Computed values

Task: estimate the GGA-PBEsol result for orthorhombic Sr₂AgMg (Amm2) (on the lattice of Sr2AgZn).
Answer: density of states within about 0.2 eV of the Fermi energy 0.714 states/eV per atom, ⟨vF⟩ 4.066 10⁵ m/s, orientationally averaged unscreened plasma frequency 3.654 eV and orientationally averaged ρλ figure of merit 20.40 10⁻¹⁶ Ω m²

Task: estimate the LDA result for B2 CoSi (-1.5% biaxial strain in the (001) plane).
Answer: density of states within about 0.2 eV of the Fermi energy 0.934 states/eV per atom, ⟨vF⟩ 2.759 10⁵ m/s, spin polarisation in the vicinity of the Fermi level -28.86 % and maximum local spin moment 0.256 μB

Q: What does GGA-PBEsol give for B2 RuSi (+2.25% shear strain between [110] and [001])?
A: The density of states within about 0.2 eV of the Fermi energy is 0.110 states/eV per atom, the total energy per atom referenced to zero strain is 1.696 meV per atom and the τ is 2.007 GPa.

Q: What does HSE give for W2PtIr (Amm2)?
A: The density of states within about 0.2 eV of the Fermi energy is 0.459 states/eV per atom.

Task: estimate the WC result for orthorhombic La₄NiAl₃ (Pmm2) (on the lattice of La4NiGa3).
Answer: density of states within about 0.2 eV of the Fermi energy 1.057 states/eV per atom

Q: What does r²SCAN give for V2TaSn (Cmcm)?
A: The density of states within about 0.2 eV of the Fermi energy is 0.768 states/eV per atom.

Task: estimate the HSE result for tetragonal LaTaSi (P4/nmm) (on the lattice of LaZrSi).
Answer: density of states within about 0.2 eV of the Fermi energy 0.593 states/eV per atom

Task: estimate the HSE result for orthorhombic RuPdAlGa (Pmmm).
Answer: density of states within about 0.2 eV of the Fermi energy 0.166 states/eV per atom and ⟨vF⟩ 8.375 10⁵ m/s

Q: What does r²SCAN+SOC give for trigonal Ta₃MoGe₂C₂ (P3m1)?
A: The density of states within about 0.2 eV of the Fermi energy is 0.354 states/eV per atom.

Task: estimate the HSE result for orthorhombic Pt₅IrGe₂Si (Amm2).
Answer: density of states within about 0.2 eV of the Fermi energy 0.209 states/eV per atom

Task: estimate the mBEEF result for orthorhombic Y₂PtSi (Amm2).
Answer: density of states within about 0.2 eV of the Fermi energy 0.701 states/eV per atom and ⟨vF⟩ 2.924 10⁵ m/s

Q: What does r²SCAN+rVV10 give for cubic TaOs₂In (Fm3̄m)?
A: The density of states within about 0.2 eV of the Fermi energy is 0.035 states/eV per atom.